formula	space group	functional	remark	mixing energy relative to Hf4Ti3IrSi8 and Hf4Zr3IrSi8 in the Pm structure [meV/atom]
monoclinic Hf4Zr2TiIrSi8	Pm	AM05	doubtful: it includes the strain energy of another functional's geometry	8.554